Compound  Space group  Functional  Remark  ΔH_f [eV/atom]  lab value
lead lanthanum niobium oxide (Pb₂LaNbO₆)  No. 87  HSE  -  -2.27  -
InAl5N6  P31m  optB88-vdW  doubtful: it includes the strain energy of another functional's geometry  -1.44  -
Cl1 Cs2 I3 Sr1  No. 71  GGA-PBEsol  -  -1.92  -
ordered In₀.₅Al₀.₅P₀.₂₅As₀.₇₅  No. 115  PET-OMat-S (machine-learned potential)  -  -0.35  -
intermetallic ZrNiCu  No. 107  GGA-PBEsol  -  -0.30  -
zirconium molybdenum sulfide (ZrMo₂S₈)  No. 12  HSE06+D3(BJ)  -  -0.61  -
Ag2 Cd1 Ge1 Se1 Te3  No. 8  optB88-vdW  -  -0.21  -
As1 Hf4 P1 Te4  No. 12  RPA@r2SCAN  -  -1.03  -
cubic antiperovskite Sr₃GeO  No. 221  r²SCAN  -  -1.59  -
intermetallic HfTi₂Zn  No. 123  r²SCAN  -  -0.08  -
Ba2Sc2Ag2S4TeSe  Amm2  SevenNet-0 (machine-learned potential)  -  -1.41  -
Sn4N4At3Br  Fmm2  HSE06+D3(BJ)  -  -0.09  -
intermetallic TaAu₂Al  No. 194  GGA-PBEsol  -  -0.05  -
TaMo4VC3  P3m1  HSE  doubtful: it includes the strain energy of another functional's geometry  -0.31  -
ordered Mo₀.₅W₁.₅Nb  No. 123  HSE  -  -0.06  -
intermetallic MgMo₂Au₃  No. 123  GGA-PBEsol  -  0.01  -
Ag2CdGeS2Te2  Fmm2  BEEF-vdW  -  -0.24  -
As1 Ir2 La1 Si1  No. 107  PET-OMAD-S (machine-learned potential)  -  -0.91  -
ordered BiTa₀.₅Nb₀.₅O₄  No. 5  GGA-PBEsol  -  -2.22  -
intermetallic ZrRu₄Al₃  No. 123  TM  -  -0.66  -
ordered Hf₀.₅Ti₀.₅W₂  No. 216  SCAN  doubtful: it includes the strain energy of another functional's geometry  -0.08  -
MoCo2  Fd-3m  SevenNet-0 (machine-learned potential)  -  -0.07  -
ordered NaIn₀.₅Al₀.₅Se₂  No. 82  GGA-PBEsol  -  -0.89  -
Al3 P1 Sb2  No. 44  r²SCAN  -  -0.39  -
magnesium zirconium arsenide (MgZr₃As)  No. 221  MACE-MPA-0 (machine-learned potential)  -  0.00  -
CaCd2ZnTe4  R3m  r²SCAN  -  -0.79  -
Mo1 Se1 Te1  No. 6  DFT-LDA  doubtful: it includes the strain energy of another functional's geometry  -0.50  -
Cs2KInBr4  P2/m  GGA-PBEsol  -  -1.58  -
intermetallic La₂Al₃Sn  No. 25  r²SCAN  -  -0.63  -
Cl1 Na1 O2  No. 15  GAM  doubtful: it includes the strain energy of another functional's geometry  -0.55  formation enthalpy = -307 kJ/mol (298.15 K)
potassium palladium phosphide (KPd₂P₂)  No. 139  r²SCAN  -  -0.51  -
ordered CuAl₀.₅Ga₀.₅I₄  No. 5  r²SCAN  -  -0.71  -